Calculations on MnSe2O6 (space group P21/c) (-1.5% [001] uniaxial strain) with DFT (PBEsol) yield a magnetic moment per atom of 0.33 Bohr magnetons per atom.